Compound, Space group, Case, Functional, Remark, Result
surface reaction CH₃CH₂OH_ads → CH₃CHOH_ads + H_ads on Mo(110) with 8.9 × 10¹⁴ cm⁻² of preadsorbed Cl, -, slab cell with a surface area of 1.12 nm², RPBE//rev-vdW-DF2, "not checked against measurements; the layer rearranges into a higher form than its reference, and a lower one may exist; an adsorbed state may be short-lived", ΔE of reaction with adsorbates at infinite separation 2.51 eV
Ir(PF3)4 adsorbed on Ir(111) precovered with 5.0 P per nm², -, 1.61 nm² cell, optB88-vdW//rev-vdW-DF2, the same calculation in rev-vdW-DF2 missed its lab check on clean surfaces, "formation energy referenced to solid Ir and gas-phase HF, PH₃ and H₂ -8.95 eV"
zinc-blende GaAs, F-43m, "Fe on Ga's site, net spin 5 μB at charge 0 and 4 μB at charge -1", DD-r2SCAN, such values missed their lab check, vertical emission energy for recombination of a conduction band electron with the defect in charge state 0 0.71 eV; optical ionization energy (vertical) for electron detrapping from charge -1 0.86 eV; vertical photoluminescence energy for hole capture at charge -1 0.49 eV; vertical optical transition energy for hole ionization at q = 0 0.64 eV
clean a-InGaZnO₄, -, "band of the Al-C stretch of CH3 bonded to Al (mixed with the motion of the slab's own bonds; one mode per cell) at the reacting site after the step AlMe2* → AlMe* + Me* (earlier: AlMe3 monomer dissociates at its bond to Me), 1.2 nm² per periodic cell", rev-vdW-DF2, "such values missed their lab check in r2SCAN+rVV10; one small patch, and a learned potential made the glass; the product may have lower forms", harmonic vibrational frequency 625 cm^-1